Calculations on the titanium tantalum oxide TiTaO4 (P-1) with r2SCAN+U yield a theoretical band gap of 1.17 eV.